Calculated properties

O$_2$* → 2 O* on EtCp/Ir(111) at 1.2 EtCp nm⁻², periodic surface cell of 1.61 square nanometres by rev-vdW-DF2 (remark: this method missed its lab check on clean surfaces' barriers; any barrier to entering the layer is left out) -> energy of the transition state relative to the gas-phase reactant -1.47 eV
the reaction SiBr4* → SiBr3* + Br* on Si-terminated TiSi(210) (axes b < c < a) by RPBE//rev-vdW-DF2 (remark: the saddle is mainly another motion than the bond's breaking) -> energy of the transition state relative to the gas-phase reactant 0.47 eV
MoF$_6$* dissociation into MoF$_5$* and F* on the Si-terminated (112) surface of tetragonal MoSi$_2$ with 7.3 preadsorbed H atoms per nm², periodic surface cell of 1.24 square nanometres by r²SCAN+rVV10//rev-vdW-DF2 (remark: the same calculation in rev-vdW-DF2 missed its lab check on clean surfaces' barriers; the surface itself rearranges; the layer rearranges into a higher form than its reference, and a lower one may exist; the saddle is mainly another motion than the bond's breaking) -> energy of the transition state relative to the gas-phase reactant -2.32 eV
decomposition of surface-bound CH$_3$CH$_2$OH to surface-bound CH$_3$CH$_2$O and H on Mo(110) with 5.3 coadsorbed Br atoms per nm², periodic surface cell of 1.12 square nanometres by r²SCAN+rVV10//rev-vdW-DF2 (remark: the same calculation in rev-vdW-DF2 missed its lab check on clean surfaces' barriers; the layer rearranges into a higher form than its reference, and a lower one may exist; any barrier to entering the layer is left out) -> energy of the transition state relative to the gas-phase reactant -0.35 eV
F loss from TiF$_4$* to form TiF$_3$* and F* on the Si-terminated (111) facet of C54-type TiSi$_2$ already bearing 17.6 Ti adatoms per nm², periodic surface cell of 1.36 square nanometres by optB88-vdW//rev-vdW-DF2 (remark: the same calculation in rev-vdW-DF2 missed its lab check on clean surfaces' barriers; the saddle has no imaginary mode on a rigid slab) -> energy of the transition state relative to the gas-phase reactant -4.62 eV
N$_2$H$_4$(ad) → NH$_2$NH(ad) + H(ad) on Cp/Ru(0001) (Cp precoverage 1.9 × 10¹⁴ cm⁻²), periodic surface cell of 1.59 square nanometres by optB88-vdW//rev-vdW-DF2 (remark: the same calculation in rev-vdW-DF2 missed its lab check on clean surfaces' barriers; any barrier to entering the layer is left out) -> energy of the transition state relative to the gas-phase reactant -0.38 eV
reaction Rh(C2H4)2(Cp)* → Rh(cyclo[CCHCHCHCH])(C2H4)2* + H* on Rh(111) precovered with 5.1 H per nm², periodic surface cell of 1.57 square nanometres by r²SCAN+rVV10//rev-vdW-DF2 (remark: the same calculation in rev-vdW-DF2 missed its lab check on clean surfaces' barriers; any barrier to entering the layer is left out; the slab's lower magnetic state isn't used) -> energy of the transition state relative to the gas-phase reactant -1.12 eV
formation of SiI$_3$* and iPr-AMD* from SiI$_3$N(C(CH$_3$)(NCH(CH$_3$)$_2$))(CH(CH$_3$)$_2$)* on δ-Ni$_2$Si(100) terminated by nickel (unit cell edges b < a < c), iPr-amd: N,N'-diisopropylacetamidinate by r²SCAN+rVV10//rev-vdW-DF2 (remark: the same calculation in rev-vdW-DF2 missed its lab check; the path may rise further; only an estimate, as no saddle converged; further bonds break past the saddle) -> energy of the transition state relative to the gas-phase reactant -2.15 eV
*AlHI$_2$ → *AlHI + *I on the Al/Co-terminated CoAl(110) facet by RPBE//rev-vdW-DF2 (remark: the barrier may be too low, as DFT didn't follow the whole path) -> energy of the transition state relative to the gas-phase reactant -1.98 eV
the reaction Mo(N(CH3)2)4* → Mo(N(CH3)2)3* + N(CH3)2* on Mo/N-terminated β-Mo2N(001) by r²SCAN+rVV10//rev-vdW-DF2 (remark: the same calculation in rev-vdW-DF2 missed its lab check) -> energy of the transition state relative to the gas-phase reactant -4.76 eV
reaction AlH3(N(CH3)3)* → AlH3* + N(CH3)3* on Al-terminated RuAl(100) precovered with 14.9 Al per nm², periodic surface cell of 1.07 square nanometres by optB88-vdW//rev-vdW-DF2 (remark: the same calculation in rev-vdW-DF2 missed its lab check on clean surfaces' barriers; the barrier may be far too high, as the path may not begin at the reactant's lowest pose; the layer is metastable; only an estimate, as no saddle converged) -> energy of the transition state relative to the gas-phase reactant -0.51 eV, energy of the transition state less that on the clean surface, both relative to the gas 0.82 eV
the reaction Cu(acac)2* → Cu(acac)* + acac* on Al-terminated θ-CuAl2(001) precovered with 1.1 acac per nm², 1.83 nm² cell, acac: acetylacetonate by RPBE//rev-vdW-DF2 (remark: the barrier may be far too high, as the path may not begin at the reactant's lowest pose; the surface itself rearranges) -> energy of the transition state relative to the gas-phase reactant -0.99 eV
splitting of SiCl$_3$CH$_3$* into CH$_3$* and SiCl$_3$* on the Mo$_3$Si(110) surface with silicon as the outermost layer by RPBE//rev-vdW-DF2 (remark: only an estimate, as no saddle converged; further bonds break past the saddle) -> energy of the transition state relative to the gas-phase reactant 2.24 eV
the reaction SiH(CH3)3* → SiH(CH3)2* + CH3* on W(110) by r²SCAN+rVV10//rev-vdW-DF2 (remark: the same calculation in rev-vdW-DF2 missed its lab check; the path may rise further; it probably has a faster way to split; only an estimate, as no saddle converged; a reactant or product has no intact minimum) -> energy of the transition state relative to the gas-phase reactant -1.07 eV
decomposition of adsorbed CH$_2$CCH$_2$ to adsorbed CH$_2$C and adsorbed CH$_2$ on the Cu(111) surface by RPBE//rev-vdW-DF2 -> energy of the transition state relative to the gas-phase reactant 1.67 eV
the reaction N2* → 2 N* on Al/Sc-terminated Al3Sc(111) by RPBE//rev-vdW-DF2 -> energy of the transition state relative to the gas-phase reactant 0.78 eV
the reaction N2O* → N2* + O* on Ni(111) by RPBE//rev-vdW-DF2 -> energy of the transition state relative to the gas-phase reactant 0.55 eV